Computed values

We ran HSE06 on a (010)-oriented film of BiIn (about 8 Å thick (on the ordered crystal's own axes), with Tl for the outermost In) and found that its calculated band gap is 0.0 eV. When a neutral Pt vacancy (next to 4 Cu, 5 Pt and 3 Y) in Y2Pt5Cu5 (space group Pmmm) (24-atom cell) is calculated with r2SCAN+SOC, the density of states within about 0.4 eV of the Fermi level is 0.383 states/eV per atom. We ran r2SCAN+D3(BJ) on PtTeY2 (space group R-3m) and found that its volume is 27 Å³/atom. When CsI3Mg(10-10) (space group P63/mmc) (14.1 Å film) is calculated with r2SCAN+D4 (remark: doubtful: it includes the strain energy of another functional's geometry), the surface energy is 0.1 J/m2. We ran HSE06 on a neutral tantalum antisite on the niobium site (Ta_Nb) (site 3 of 4) in AsNb4P7Ta4 (space group Cm) (32-atom cell) and found that its density of states within about 0.4 eV of the Fermi level is 0.128 states/eV per atom. When BaW4O12 (space group Im-3m) is calculated with r2SCAN+D3(BJ) (remark: doubtful: the k-mesh, or the interpolation on it, may be too coarse), the density of states within about 0.4 eV of the Fermi level is 0.163 states/eV per atom. When BBa2Ge2Ir2(010) (space group C2/m) (10.7 Å film) is calculated with r2SCAN+SOC, the work function is 3.5 eV. When GdPd2Si(100) (space group Pnma) (11.0 Å film) is calculated with PBEsol, the mean distance to the nearest neighbour is 2.560 Å, the distance between the film's outermost nuclei is 9.497 Å and the shortest distance between two atoms is 2.411 Å.